CHCO(ads) → CHC(ads) + O(ads) on the Cu(111) surface was studied in harmonic transition-state theory on optB88-vdW//rev-vdW-DF2 (remark: the same calculation in rev-vdW-DF2 missed its lab check on barriers), where its log10 of the forward rate constant in s⁻¹ at 200 °C equals -12.4, its log10 of the forward rate constant in s⁻¹ at 300 °C equals -8.2, its log10 of the forward rate constant in s⁻¹ at 400 °C equals -5.2 and its 300 °C reverse rate constant per site at unit coverages, log10(k/s⁻¹) equals 1.5.

SiClF2* → SiF2* + Cl* on the Si-terminated tetragonal MoSi2(112) surface was studied in harmonic transition-state theory on r2SCAN+rVV10//rev-vdW-DF2 (remark: the same calculation in rev-vdW-DF2 missed its lab check on barriers; the saddle has no imaginary mode on a rigid slab), where its log10 of the forward rate constant in s⁻¹ at 200 °C equals 9.4, its log10 of the forward rate constant in s⁻¹ at 300 °C equals 9.9, its log10 of the forward rate constant in s⁻¹ at 400 °C equals 10.2 and its 300 °C reverse rate constant per site at unit coverages, log10(k/s⁻¹) equals 8.1.